- interstitial-type Hf defect near the interface of a monoclinic HfO2(001) layer on non-crystalline SiO2, 1.1 Å into the amorphous SiO2 from interface 2, bonded to 5 O at charge +4, bonded to 6 O at charge -2: HISS (remark: one site in one model; shallow levels aren't counted; includes a wider rearrangement of the stack; the defect moves or rebonds away from this site) stable charge state with the Fermi level at the VBM of monoclinic HfO2 4 e, thermodynamically stable charge q with EF at EC of monoclinic HfO2 -2 e